Simulation summary

* Cu2Ni2N (space group P4/mmm, #123), uniaxial strain ∥ [110]: +0.8%: SevenNet-l3i5 (machine-learned potential) mean atomic volume 11 Å³/atom